DFT results

PBEsol+DMFT predicts that hexagonal hafnium niobium nitride HfNbN₂ [P6₃/mmc, No. 194] (at the lattice parameters of HfZrN₂) has a theoretical band gap of 0.00 eV. PET-MAD-S 1.6 (machine-learned potential) predicts that monoclinic ordered AgPbBr₀.₅Cl₂.₅ [Cm, No. 8] has a shear modulus (Hill average) of 2.78 GPa, a Young's modulus (Hill average) of 7.98 GPa, a highest zone-centre vibration of the computed cell of 219.4 cm⁻¹, an energy of mixing from AgPbBr3 and AgPbCl3 in the Pm structure of -0.662 meV/atom, a Poisson's ratio (Hill average) of 0.432 and a longitudinal speed of sound in a polycrystal of 2.294 km/s. PET-OMat-S (machine-learned potential) predicts that rhombohedral Cs₂Rb₂BeAsP [R3m, No. 160] has a volume of 40.9 Å³ per atom. GGA-PBEsol gives tetragonal ruthenium oxide RuO₂ [P4₂/mnm, No. 136] (+3.6% shear, axes [110] and [001]) a Drude plasma energy (mean over directions) of 3.626 eV, a resistivity times mean free path, ρλ (mean over directions) of 11.83 10⁻¹⁶ Ω m², an energy relative to the unstrained cell of 4.786 meV/atom and a shear stress of 4.156 GPa. Experiment gives unstrained RuO2 (P42/mnm) a plasma energy of 5.22 eV (Drude term of Drude-Lorentz fit, bulk). GGA-PBEsol predicts that LiNbO2 [P63/mmc] (-2% uniaxial strain along [11-20]) has an energy relative to the unstrained cell of 5.011 meV/atom and a uniaxial stress, positive in tension of -8.645 GPa. HSE06 hybrid DFT gives orthorhombic Hf₅Cr intermetallic [Cmmm, No. 65] a theoretical band gap of 0.00 eV. PET-OMAD-S (machine-learned potential) predicts that cubic Nb₂VMo intermetallic [F4̄3m, No. 216] has a shear modulus (Hill average) of 32.46 GPa, a Young's modulus (Hill average) of 91.70 GPa, an elastic constant C11 of 252.1 GPa, an elastic constant C12 of 136.4 GPa, an elastic constant C44 of 21.59 GPa and a Poisson's ratio (Hill average) of 0.413. GGA-PBEsol predicts that AgZnVS3O [P1] has a bulk modulus of 21 GPa. DSH predicts that tetragonal cesium lithium cadmium sulfide CsLiCdS₂ [I4̄m2, No. 119] has a theoretical band gap of 3.95 eV. PET-MAD-S 1.6 (machine-learned potential) predicts that Mg4GaSn [P4/mmm] has a volume of 24.1 Å³ per atom. r2SCAN meta-GGA gives orthorhombic ordered AlP₀.₂₅As₀.₂₅Sb₀.₅ [Amm2, No. 38] a density of 3.745 g/cm³, a mean distance to the nearest neighbour of 2.493 Å, a lattice constant a of 4.151 Å, a lattice constant b of 8.302 Å, a lattice constant c of 11.77 Å and a mean distance from the Al site to its 4 nearest neighbours of 2.547 Å. r2SCAN meta-GGA predicts that trigonal hafnium oxide Hf₆O [P3̄1m, No. 162] has an energy of formation of -0.88 eV per atom. GGA-PBEsol gives monoclinic calcium niobium oxide Ca₃NbO₄ [P2/c, No. 13] a density of states within about 0.4 eV of the Fermi level of 0.173 states/eV per atom. DFT-LDA predicts that fcc Cu (+1.5% (110) biaxial strain) has a density of states within about 0.2 eV of the Fermi level of 0.289 states/eV per atom, a mean Fermi velocity of 11.15 10⁵ m/s, a Drude plasma energy (mean over directions) of 9.242 eV, a resistivity times mean free path, ρλ (mean over directions) of 6.456 10⁻¹⁶ Ω m², an energy relative to the unstrained cell of 4.618 meV/atom and a mean in-plane stress, positive in tension of 4.555 GPa. Experiment gives unstrained Cu (Fm-3m) a plasma energy of 9.04 eV (unscreened Drude value). HSE06 hybrid DFT predicts that orthorhombic ordered Sr₂Si₀.₅Ge₀.₅O₄ [F222, No. 22] has a lattice constant a of 6.502 Å, a lattice constant b of 10.36 Å, a lattice constant c of 12.98 Å, a density of 4.402 g/cm³, a mean distance to the nearest neighbour of 1.924 Å and a shortest distance from O to its first shell of neighbours of 1.648 Å. r2SCAN meta-GGA predicts that CoNi2 [Fmmm] has a net moment of 1.09 μB per atom. DFT-LDA gives monoclinic Tl₃TeBr [C2/m, No. 12] a theoretical smallest direct gap of 0.742 eV. DFT-LDA predicts that trigonal Cd₂OS [P3m1, No. 156] (at 1 gigapascals) has a lowest optical phonon at the zone centre (negative if imaginary) of 35.94 cm⁻¹. r2SCAN+D3(BJ)-ATM predicts that tetragonal Cs₂TeCl₄IBr [I4mm, No. 107] has a hole mass (harmonic mean over directions) of 1.378 m_e and a highest zone-centre vibration of the computed cell of 263.7 cm⁻¹. r2SCAN meta-GGA predicts that monoclinic InAlBAs₃ [Cm, No. 8] (remark: doubtful) has a mean electron mass of 0.28 electron masses. r2SCAN meta-GGA gives rhombohedral MgAl₂SiO₆ [R3̄, No. 148] a mean electron mass of 0.40 electron masses. HISS predicts that tetragonal Zr₆Ti₄AgAu intermetallic [I4/mmm, No. 139] has a density of states within about 0.4 eV of the Fermi level of 0.763 states/eV per atom. HSEsol gives Ta3Cu2 [I4/mmm] a density of states within about 0.2 eV of the Fermi level of 0.434 states/eV per atom. GGA-PBEsol predicts that monoclinic Cs₂Pb₂STe₂ [C2/m, No. 12] has a bulk modulus of 13 GPa.